First-principles data

We ran r2SCAN+rVV10 on Rb2NaUTe4 (space group P2/m) and found that its conduction-band effective mass is 3.40 mₑ.
We ran r²SCAN on Sr2SnGe2 (space group Cmmm, orthorhombic) and found that its per-atom electron population of the occupied Ge(4p) states is 3.3 and its centroid of the occupied Ge 4p PDOS (EF = 0) is -2.75 eV.
When Ba3NbO6 (space group P1, triclinic) is calculated with r²SCAN, the volume magnetization μ0M is 0.067 T.
We ran r²SCAN on La2Th5O13 (space group R3m, rhombohedral) and found that its enthalpy of formation is -4.03 eV/atom.